First-principles data

formula & symmetry & case & functional & remark & result \\
\hline
P1 Se1 Si1 Te1 Y4 & P2/m & - & r²SCAN+SOC & - & near-Fermi-level density of states (DOS, window half-width ≈ 0.4 eV) 0.262 states/eV per atom \\
As1 W1 & Cmcm & - & HISS & - & near-Fermi-level density of states (DOS, window half-width ≈ 0.4 eV) 0.359 states/eV per atom \\
Ge1 Mo1 Ti1 & Pnma & - & r²SCAN & - & near-Fermi-level density of states (DOS, window half-width ≈ 0.4 eV) 0.499 states/eV per atom \\
Co4 Ge1 Mn3 & P4/mmm & - & GGA-PBEsol & doubtful: it relaxed to a cell whose proportions differ from the given one's by over 8% & near-Fermi-level density of states (DOS, window half-width ≈ 0.4 eV) 0.664 states/eV per atom; near-E$_F$ spin polarization 72.68 %; largest on-site spin moment 2.893 μB; energy difference ΔE with respect to the I4/mmm ordered configuration 33.90 meV atom⁻¹ \\
Ti8AgPdZn2 & I4/mmm & +1% uniaxial strain along [001] & r²SCAN & - & near-Fermi-level density of states (DOS, window half-width ≈ 0.4 eV) 0.683 states/eV per atom; E$_{strain}$ 0.270 meV atom⁻¹; stress along the uniaxial loading direction (positive for tension) 0.597 GPa \\
Zr4S5Se2Te & P3m1 & at 8 GPa & DFT-LDA & doubtful: the average over energy may be far from the value at the Fermi level itself, and can even change the other way & near-Fermi-level density of states (DOS, window half-width ≈ 0.4 eV) 0.453 states/eV per atom \\
B3 In3 N4 P2 & P3m1 & on the lattice of Ga3B3N4P2 & DFT-LDA & - & near-Fermi-level density of states (DOS, window half-width ≈ 0.4 eV) 0.144 states/eV per atom \\
Co1 Cu1 O4 & I4$_1$md & at 16 GPa & AM05 & - & near-Fermi-level density of states (DOS, window half-width ≈ 0.4 eV) 0.698 states/eV per atom; near-E$_F$ spin polarization -10.55 %; largest on-site spin moment 0.810 μB \\
Bi1 Ti1 Zr6 & R-3 & - & GGA-PBEsol & - & near-Fermi-level density of states (DOS, window half-width ≈ 0.4 eV) 1.503 states/eV per atom \\
Cu1 Mo1 Se4 & P-1 & P-1 order with 67% unlike pairs & HSE & doubtful: a label or description may not fit the structure that was computed & near-Fermi-level density of states (DOS, window half-width ≈ 0.4 eV) 0.410 states/eV per atom \\
As1 B2 N1 & Cm & - & r²SCAN & - & near-Fermi-level density of states (DOS, window half-width ≈ 0.4 eV) 0.139 states/eV per atom \\
Ca8Mg5Zn & Cmmm & at 4 GPa & SG4 & - & near-Fermi-level density of states (DOS, window half-width ≈ 0.4 eV) 0.786 states/eV per atom \\